formula  space group  case  method  lowest optical phonon at the zone centre (negative if imaginary) [cm⁻¹]
PtAu  P4/mmm  -  CHGNet 0.3.0 (machine-learned potential)  70.67
Al$_{2}$GaTlSb$_{4}$  P$\bar{4}$m2  -  PET-OMat-S (machine-learned potential)  31.52
cubic CaZrO3  Pm-3m  -  DFT-PBEsol  -181.4
half-Heusler PdScSb  F$\bar{4}$3m  +2.25% (110) biaxial strain  SevenNet-l3i5+D3(BJ) (machine-learned potential)  161.0
ordered In$_{0.25}$Ga$_{0.25}$Al$_{0.5}$P  R3m  -2% (0001) biaxial strain  DFT-PBEsol  49.67
GeS  -  free-standing 2D crystal  DFT-PBE  86.49
Hf$_{2}$SiN$_{3}$  C2/m  -  PET-OMat-S (machine-learned potential)  -281.5
ordered InP$_{0.5}$As$_{0.5}$  Pmn2$_{1}$  -  PET-OMAD-S (machine-learned potential)  48.15
GeSc$_{2}$SeTe$_{3}$  Imm2  -  DFT-PBEsol  23.32
Sc3C2Cl  P-3m1  -  DFT-PBEsol  111.8
AuSbS2  R-3m  -  PET-OMAD-S (machine-learned potential)  82.32
ordered Cd$_{0.5}$Zn$_{0.5}$S  P3m1  -3% (0001) biaxial strain  DFT-PBE  28.89